TASK run on Au3Ag2Sn2 [C2/m], (100) surface, 9.9 Å film (remark: doubtful) finished: average DOS within approximately ±0.2 eV of the Fermi level = 0.315 states/eV per atom
DFT (PBEsol) run on TaW3Si8 [C2/m], (001) surface, 11.9 Å film finished: average DOS within approximately ±0.2 eV of the Fermi level = 0.456 states/eV per atom
r2SCAN meta-GGA run on tetragonal CaMnRuSi2 [I-4m2] finished: average DOS within approximately ±0.2 eV of the Fermi level = 0.420 states/eV per atom, spin polarization around the Fermi energy = -11.85 %, largest local spin magnetic moment μ_spin = 3.160 μ_B
HSE06 hybrid DFT run on (1 0 1) tetragonal BaCaSb surface [P4/nmm], 12.9 Å film finished: average DOS within approximately ±0.2 eV of the Fermi level = 0.721 states/eV per atom